| Compound | Symmetry | Method | Result |
|---|---|---|---|
| FeGaGe | Fddd, #70 | r2SCAN | elastic constant (C44) 64.0 GPa; elastic constant (C55) 79.2 GPa; elastic constant (C66) 71.3 GPa |
| Co4Ni3Pd | C2/m, #12 | r2SCAN | elastic constant (C46) -52.0 GPa |
| Zr6PtO | P-1, #2 | r2SCAN | elastic constant (C24) -17.5 GPa; elastic constant (C25) 10.4 GPa; elastic constant (C26) -5.2 GPa; elastic constant (C34) 4.6 GPa; elastic constant (C35) 2.8 GPa; elastic constant (C36) 1.8 GPa |
| CsUO3Cl | P21/m | r2SCAN | elastic constant (C11) 50.3 GPa; elastic constant (C12) 18.8 GPa; elastic constant (C13) 11.6 GPa; elastic constant (C22) 96.4 GPa; elastic constant (C23) 9.1 GPa; elastic constant (C33) 28.4 GPa |
| C8H7BF3K | Pca21, #29 | r²SCAN+rVV10 | elastic constant (C44) 2.8 GPa; elastic constant (C55) 5.6 GPa; elastic constant (C66) 4.1 GPa |
| RuAl4 | Cm, #8 | r2SCAN | elastic constant (C44) 75.7 GPa; elastic constant (C55) 65.6 GPa; elastic constant (C66) 52.8 GPa; elastic constant (C15) -0.6 GPa; elastic constant (C25) 4.6 GPa; elastic constant (C35) 12.7 GPa |
| InSb2S4F | C2/m, #12 | r²SCAN+rVV10 | elastic constant (C46) 14.8 GPa |
| Y2InN | P63/mmc, #194 | r2SCAN | elastic constant (C11) 163 GPa; elastic constant (C12) 53.7 GPa; elastic constant (C13) 51.0 GPa; elastic constant (C33) 174 GPa; elastic constant (C44) 54.0 GPa |
| Nb2W3Mo2 | C2/m, #12 | r2SCAN | elastic constant (C46) -2.4 GPa |
| ScRhAl | Imma, #74 | r2SCAN | elastic constant (C44) 60.7 GPa; elastic constant (C55) 76.3 GPa; elastic constant (C66) 55.8 GPa |
| C14H10N2O4PtS4 | P-1, #2 | r²SCAN+rVV10 | elastic constant (C45) -16.4 GPa; elastic constant (C46) -3.9 GPa; elastic constant (C56) 12.0 GPa |
| C8H8N2S | P-1, #2 | r²SCAN+rVV10 | elastic constant (C11) 23.7 GPa; elastic constant (C12) 9.6 GPa; elastic constant (C13) 8.5 GPa; elastic constant (C22) 17.5 GPa; elastic constant (C23) 4.4 GPa; elastic constant (C33) 26.6 GPa |